Calculated properties

Task: estimate the MACE-MPA-0+D3(BJ) (machine-learned potential) result for monoclinic Be2Si2As3P in #5.
Answer: Voigt–Reuss–Hill shear modulus 48.00 GPa, Hill-averaged Young's modulus 122.9 GPa, highest zone-center phonon frequency of the computed cell 581.5 cm-1, ΔE_mix vs. I-42d BeSiP2 and I-42d BeSiAs2 -0.106 meV/atom, Poisson's ratio (Voigt–Reuss–Hill average) 0.280 and longitudinal wave velocity of the polycrystalline aggregate 6.424 km/s

Q: What does r²SCAN give for WInO4 in P-3m1?
A: The formation energy per atom is -2.0 eV per atom.

Q: What does r²SCAN give for MnAlSi in I4mm?
A: The Voigt–Reuss–Hill shear modulus is 154.4 GPa, the Hill-averaged Young's modulus is 364.1 GPa, the c11 is 344.5 GPa, the c12 is 110.8 GPa, the c13 is 120.0 GPa and the c33 is 313.2 GPa.

Q: What does GGA-PBEsol give for the (101) surface of Hf4InSn in P4/mcc (6.5 Å film)?
A: The density of states within about 0.2 eV of the Fermi energy is 1.008 states/eV per atom.